DFT results

Q: What does DFT-r2SCAN give for RhIr3ZnB3 [Pmmm]?
A: The mean Bader basin volume (Rh) is 14.6 Å³, the mean Bader basin volume (Ir) is 15.6 Å³, the mean Bader basin volume (Zn) is 11.2 Å³ and the mean Bader basin volume (B) is 6.2 Å³.

Task: estimate the r2SCAN+rVV10 result for AgMgTe2 [#38].
Answer: unscreened plasma energy of free electrons 3.52 eV, least unscreened plasma energy over polarisations 1.76 eV, lowest plasmon 2.34 eV, width of clear window above plasmon 0.00 eV, sunlight absorbed by an opaque piece 61 % and daylight through a 10 nm film 79 %

Q: What does DFT-HSE06 give for K2SrCdF6 [#14]?
A: The calculated band gap is 7.02 eV.

Q: What does r2SCAN+rVV10 shifted to the HSE06 gap give for Li3BaSb2 [C2/m]?
A: The refractive index at 589 nm (along b) is 3.23, the refractive index at 589 nm (at 51° from a) is 3.51 and the refractive index at 589 nm (at 26° from c) is 3.72.

Task: estimate the DFT-r2SCAN result for Ca4CuAg [C2/c].
Answer: nearest neighbours (Ca–Cu) 2.98 Å and nearest neighbours (Ca–Ag) 3.10 Å

Task: estimate the DFT-r2SCAN result for MnFe2Co3 [P4/mmm].
Answer: mean Bader basin volume (Mn) 11.0 Å³, mean Bader basin volume (Fe) 10.8 Å³ and mean Bader basin volume (Co) 12.2 Å³

Q: What does DFT-r2SCAN give for Hf2Ti3Si4 [P21/c]?
A: The mean interband ε2 from 800 to 2500 nm is 28.

Q: What does DFT-r2SCAN give for Cu2Zn(SO3)2·2H2O [#14]?
A: The quadrupole coupling size (Zn) is 15.3 MHz, the highest NQR line (Zn) is 4.45 MHz, the field gradient Vzz (S) is -15.0 ×10²¹ V/m², the field gradient's asymmetry (S) is 0.04, the quadrupole coupling size (S) is 25.2 MHz and the highest NQR line (S) is 12.6 MHz.

Q: What does DFT-r2SCAN give for La5Sc4In4 [I4/m]?
A: The states at the Fermi level per eV per atom of its element (La 5d) is 0.78, the states at the Fermi level per eV per atom of its element (La 4f) is 0.071, the states at the Fermi level per eV per atom of its element (Sc 3d) is 0.60, the states at the Fermi level per eV per atom of its element (In 5s) is 0.016 and the states at the Fermi level per eV per atom of its element (In 5p) is 0.31.

Task: estimate the r2SCAN+U result for MnVO3 [P-1].
Answer: electrons per atom (filled shells, Mn 3d) 5.1, band centre from the valence band top (filled shells, Mn 3d) -2.73 eV, electrons per atom (filled shells, V 3d) 3.0, band centre from the valence band top (filled shells, V 3d) -3.35 eV, electrons per atom (filled shells, O 2p) 5.0 and band centre from the valence band top (filled shells, O 2p) -4.05 eV

Task: estimate the r2SCAN+SOC result for CuCo4GaS8 [#216].
Answer: valence spin splitting 3 meV and conduction spin splitting 11 meV

Task: estimate the DFT-r2SCAN result for La3NiIr2Zn3 [#189].
Answer: states at the Fermi level per eV per atom of its element (La 5d) 0.78, states at the Fermi level per eV per atom of its element (La 4f) 0.096, states at the Fermi level per eV per atom of its element (Ni 3d) 0.44, states at the Fermi level per eV per atom of its element (Ir 5d) 0.28 and states at the Fermi level per eV per atom of its element (Zn 3d) 0.008

Q: What does DFT-r2SCAN give for Mn2NiPtN [#123]?
A: The states at Fermi level with spin-orbit coupling is 0.30 per eV per atom and the cohesive energy with spin-orbit coupling is 4.73 eV/atom.

Task: estimate the DFT-r2SCAN result for CaLa3Rh [Pm-3m].
Answer: field gradient Vzz (Ca) 0.00 ×10²¹ V/m², field gradient Vzz (La) -3.56 ×10²¹ V/m², field gradient's asymmetry (La) 0.00, quadrupole coupling size (La) 17.7 MHz, highest NQR line (La) 3.80 MHz and field gradient Vzz (Rh) 0.00 ×10²¹ V/m²

Task: estimate the DFT-r2SCAN result for FePd5Au4 [#123].
Answer: field gradient Vzz (Fe) 0.54 ×10²¹ V/m² and field gradient's asymmetry (Fe) 0.00

Q: What does r2SCAN+U give for BaCaNiF7 [#14]?
A: The distance to the next valence band of its spin is 0.00 eV.

Task: estimate the DFT-r2SCAN result for BiBeF5 [#15].
Answer: mean electron mass 0.82 m_e

Task: estimate the r2SCAN+rVV10 result for CsLi2SbS4 [#121].
Answer: calculated band gap 2.50 eV

Task: estimate the DFT-r2SCAN result for YMg2As2 [#164].
Answer: resistivity times mean free path along worst axis 404 ×10⁻¹⁶ Ω m²

Q: What does DFT-r2SCAN give for SrMg2SnSi [#107]?
A: The calculated band gap is 0.00 eV.

Task: estimate the r2SCAN+rVV10 result for Ca2La4Bi3N2 [#139].
Answer: reflectance (450 nm) 40 %, reflectance (550 nm) 34 %, reflectance (633 nm) 34 % and reflectance (650 nm) 33 %

Q: What does DFT-r2SCAN give for RbBa3SbO6 [#167]?
A: The mean Bader basin volume (Rb) is 22.9 Å³, the mean Bader basin volume (Ba) is 24.7 Å³, the mean Bader basin volume (Sb) is 9.3 Å³ and the mean Bader basin volume (O) is 15.2 Å³.

Task: estimate the DFT-r2SCAN result for Cu3SeS [#186].
Answer: width of hyperbolic range 0.13 eV and mean interband ε2 from 800 to 2500 nm 8.9

Task: estimate the GW (G0W0@r2SCAN) result for AgCd2GaTe4 [#121].
Answer: calculated band gap 1.63 eV